ordered Hf0.75Zr0.25S2 (R-3m) | rev-vdW-DF2 | mixing enthalpy with respect to R-3m HfS2 and R-3m ZrS2 0.591 meV/atom